* SiI4 adsorbed on bare CoSi2(111), ending in a Si-Co-Si trilayer, coverage 0.91 per nm², intact: rev-vdW-DF2 (remark: at best metastable, as a reacted form is lower in r2SCAN+rVV10) shortest adsorbate–surface I–Co distance 2.72 Å
* SiI4 adsorbed on CoSi(100) exposing both Co and Si atoms: rev-vdW-DF2 (remark: an adsorbate has partly split) shortest I-Co distance (adsorbate I, surface Co) 2.55 Å, minimum Si(ads)-Si(surf) bond distance 2.44 Å, r_max(I–Si), adsorbate-internal bonds 2.97 Å
* HI adsorbed on CoAl(110) exposing both Al and Co atoms: rev-vdW-DF2 shortest I-Co distance (adsorbate I, surface Co) 2.55 Å, d(I–H) in the adsorbate 1.67 Å
* HfI4 adsorbed on the clean Co(0001) surface, coverage 1.19 per nm², intact: r2SCAN+rVV10 shortest adsorbate–surface I–Co distance 2.67 Å, shortest adsorbate–surface Hf–Co distance 2.31 Å, largest-magnitude change in Hf-I bond length on adsorption (signed) 0.392 Å